Simulation summary

r²SCAN + SOC gives CsSn₂VBr₈ (No. 2) a magnetocrystalline anisotropy coefficient of 0.070 MJ/m³ and a MCA energy of 0.17 meV per magnetic atom.

r²SCAN + SOC predicts that FrCr(CO3)2 (R-3) has a magnetocrystalline anisotropy coefficient of -0.0040 MJ/m³ and a MCA energy of -0.0035 meV per magnetic atom.

r²SCAN + SOC predicts that VPd6Ga (P4/mmm) has a magnetocrystalline anisotropy coefficient of 0.023 MJ/m³ and a MCA energy of 0.016 meV per magnetic atom.

r²SCAN + SOC gives WMoCo₆ (No. 25) a magnetocrystalline anisotropy coefficient of 0.37 MJ/m³ and a MCA energy of 0.036 meV per magnetic atom.

r²SCAN + SOC gives FeCuP (P4/nmm) a magnetocrystalline anisotropy coefficient of 0.25 MJ/m³ and a MCA energy of 0.057 meV per magnetic atom.

r²SCAN + SOC gives ScZrFeNi (No. 99) a magnetocrystalline anisotropy coefficient of -0.19 MJ/m³ and a MCA energy of -0.077 meV per magnetic atom.

r²SCAN + SOC gives V₅Mn₄Ga (No. 123) a magnetocrystalline anisotropy coefficient of -0.22 MJ/m³ and a MCA energy of -0.021 meV per magnetic atom.

r²SCAN + SOC gives BaLa₂MnSe₅ (No. 140) a magnetocrystalline anisotropy coefficient of -0.028 MJ/m³ and a MCA energy of -0.043 meV per magnetic atom.

r²SCAN + SOC gives VAsO4 (P21/c) a magnetocrystalline anisotropy coefficient of 0.042 MJ/m³ and a MCA energy of 0.018 meV per magnetic atom.

r²SCAN + SOC predicts that TaCrPd₆ (No. 123) has a magnetocrystalline anisotropy coefficient of 0.041 MJ/m³ and a MCA energy of 0.031 meV per magnetic atom.

r²SCAN + SOC gives VFeCoNi (No. 47) a magnetocrystalline anisotropy coefficient of 0.27 MJ/m³, a MCA energy of 0.026 meV per magnetic atom, a μ₀H_K of 1.4 T, a κ (magnetic hardness) of 1.22 and a theoretical (BH)_max of 46 kJ/m³.

r²SCAN + SOC gives NaV(SO₄)₂ (No. 12) a magnetocrystalline anisotropy coefficient of 0.030 MJ/m³ and a MCA energy of 0.027 meV per magnetic atom.